YPd4Ge (space group Pmma) / DFT (r2SCAN) / interband contribution to ε_2 at 0.5 eV 55 / interband contribution to ε_2 at 0.75 eV 41 / interband contribution to ε_2 at 1 eV 39 / interband contribution to ε_2 at 1.25 eV 35 / interband contribution to ε_2 at 1.5 eV 28 / interband contribution to ε_2 at 2 eV 22
ScMgCu4Zn2 (space group P4/mmm) / DFT (r2SCAN) / number of 3d electrons per scandium atom in filled states 2.2 / Sc 3d-band center vs. E_F (occupied states) -2.20 eV / number of 3d electrons per copper atom in filled states 9.8 / Cu 3d-band center vs. E_F (occupied states) -3.29 eV / number of 3d electrons per zinc atom in filled states 10 / Zn 3d-band center vs. E_F (occupied states) -7.34 eV